DFT results

When one Zn atom on free-standing pristine monolayer 1T-SnS2 is calculated with r²SCAN+rVV10 (remark: not checked against measurements; may not be converged), the penetration barrier through the sheet from the landing site is 3.59 eV.
We ran rev-vdW-DF2 on r²SCAN+rVV10 geometries on one Zn atom on free-standing monolayer h-BN with a 21.8° tilt boundary of pentagons and heptagons, with N-N bonds (remark: not checked against measurements) and found that its through-layer migration barrier for an atom landing on the upper face, relative to its landing site is 3.36 eV and its ΔE‡ for upward passage through the sheet, relative to the landing site on the lower face is 3.31 eV.
When one Rh atom on free-standing pristine monolayer 1T-SnS2 is calculated with RPBE on r²SCAN+rVV10 geometries (remark: not checked against measurements), the penetration barrier through the sheet from the landing site is 2.04 eV.
We ran rev-vdW-DF2 on r²SCAN+rVV10 geometries on lone potassium atom on a free-standing one-layer 1H-MoTe2 membrane with one vacant Te column (two Te atoms missing) (remark: not checked against measurements; the highest hop lies on one face, not in the crossing) and found that its penetration barrier through the sheet from the landing site is 2.85 eV.
We ran r²SCAN+rVV10 on In adatom on a free-standing 1T-PtS2 monolayer containing a single top-layer S vacancy (remark: not checked against measurements) and found that its through-layer migration barrier for an atom landing on the upper face, relative to its landing site is 2.19 eV and its ΔE‡ for upward passage through the sheet, relative to the landing site on the lower face is 1.81 eV.
We ran HSE06+rVV10 on r²SCAN+rVV10 geometries on lone lead atom on a free-standing one-layer 1H-WS2 membrane with one vacant S column (two S atoms missing) (remark: not checked against measurements) and found that its penetration barrier through the sheet from the landing site is 4.94 eV.
We ran RPBE on rev-vdW-DF2 geometries on one Cs atom on defect-free freestanding single-layer 1H-NbS2 (remark: not checked against measurements) and found that its penetration barrier through the sheet from the landing site is 14.49 eV.
We ran HSE06+rVV10 on r²SCAN+rVV10 geometries on one In atom on a free-standing octahedral (1T) SnS2 monolayer missing one S atom from the upper face and a nearest S atom from the lower face (remark: not checked against measurements) and found that its penetration barrier through the sheet from the landing site is 1.44 eV and its penetration barrier through the sheet from the most stable site is 1.38 eV.
We ran rev-vdW-DF2 on r²SCAN+rVV10 geometries on one Cu atom on a perfect, vacancy-free 1T-SnS2 ML sheet (freestanding) (remark: not checked against measurements) and found that its penetration barrier through the sheet from the landing site is 2.07 eV.
We ran r²SCAN+rVV10 on one W atom on a free-standing octahedral (1T) HfSe2 monolayer missing one Se atom from the upper face and a nearest Se atom from the lower face (remark: not checked against measurements; may not be converged; the empty opening is metastable; assumes that the spin changes freely) and found that its penetration barrier through the sheet from the landing site is 0.98 eV.
We ran HSE06+rVV10 on r²SCAN+rVV10 geometries on one Zr atom on free-standing pristine monolayer 1T-PtSe2 (remark: not checked against measurements; a trap on the path costs more to leave; this method shows no barrier at that structure) and found that its penetration barrier through the sheet from the landing site is -0.03 eV.
We ran r²SCAN+rVV10 on one Bi atom on free-standing graphene with a six-atom hole (one ring) whose 6 rim atoms are replaced by N (remark: not checked against measurements; the atom falls into the opening, which then holds it; leaving the opening costs more) and found that its penetration barrier through the sheet from the landing site is 0.00 eV.
We ran HSE06+rVV10 on r²SCAN+rVV10 geometries on Rh adatom on a free-standing 1T-TiS2 monolayer containing a single top-layer S vacancy (remark: not checked against measurements; a trap on the path costs more to leave) and found that its through-layer migration barrier for an atom landing on the upper face, relative to its landing site is 0.71 eV and its ΔE‡ for upward passage through the sheet, relative to the landing site on the lower face is 1.23 eV.
We ran RPBE on rev-vdW-DF2 geometries on lone yttrium atom on a free-standing one-layer 1H-NbS2 membrane with one vacant S column (two S atoms missing) (remark: not checked against measurements) and found that its penetration barrier through the sheet from the landing site is 1.80 eV.
We ran HSE06+rVV10 on r²SCAN+rVV10 geometries on one Nb atom on free-standing graphene with a single C vacancy (remark: not checked against measurements; leaving the opening costs more) and found that its penetration barrier through the sheet from the landing site is 4.20 eV.
We ran rev-vdW-DF2 on one Ni atom on a free-standing 1H-TaS2 sheet with an O impurity on one S site of the upper surface (remark: not checked against measurements) and found that its through-layer migration barrier for an atom landing on the upper face, relative to its landing site is 1.99 eV and its ΔE‡ for upward passage through the sheet, relative to the landing site on the lower face is 2.47 eV.
We ran r²SCAN+rVV10 on one rhodium atom on free-standing monolayer 1H-WS2 with one tungsten vacancy (remark: not checked against measurements; a trap on the path costs more to leave; leaving the opening costs more) and found that its penetration barrier through the sheet from the landing site is 0.03 eV.
We ran r²SCAN+rVV10 on single Ni atom on freestanding graphene with an alternating N/O-substituted divacancy of 4 rim atoms (remark: not checked against measurements; the atom falls into the opening, which then holds it; leaving the opening costs more) and found that its penetration barrier through the sheet from the landing site is 0.00 eV.
We ran RPBE on r²SCAN+rVV10 geometries on lone tin atom on a free-standing one-layer 1H-MoSe2 membrane with one vacant Se column (two Se atoms missing) (remark: not checked against measurements) and found that its penetration barrier through the sheet from the landing site is 2.73 eV.
When isolated K atom on substrate-free 1H-MoSe2 single layer with two side-by-side through-thickness Se divacancies is calculated with HSE06+rVV10 on r²SCAN+rVV10 geometries (remark: not checked against measurements), the penetration barrier through the sheet from the landing site is 1.35 eV.
When isolated Li atom on substrate-free 1H-MoSe2 single layer with two side-by-side through-thickness Se divacancies is calculated with RPBE on r²SCAN+rVV10 geometries (remark: not checked against measurements; assumes that the spin changes freely), the penetration barrier through the sheet from the landing site is 1.33 eV.
We ran HSE06+rVV10 on r²SCAN+rVV10 geometries on single Mg atom on freestanding pristine monolayer InSe (remark: not checked against measurements; may not be converged; a trap on the path costs more to leave) and found that its penetration barrier through the sheet from the landing site is 0.94 eV.
When single Pd atom on freestanding pristine monolayer InSe is calculated with rev-vdW-DF2 on r²SCAN+rVV10 geometries (remark: not checked against measurements; a trap on the path costs more to leave), the penetration barrier through the sheet from the landing site is 0.32 eV.
When one Mo atom on defective free-standing monolayer 1H-MoS2 (a single V_S in the upper face) under 2% biaxial tension is calculated with RPBE on r²SCAN+rVV10 geometries (remark: not checked against measurements; the top is a crossing of two electronic states), the through-layer migration barrier for an atom landing on the upper face, relative to its landing site is 2.66 eV and the ΔE‡ for upward passage through the sheet, relative to the landing site on the lower face is 0.64 eV.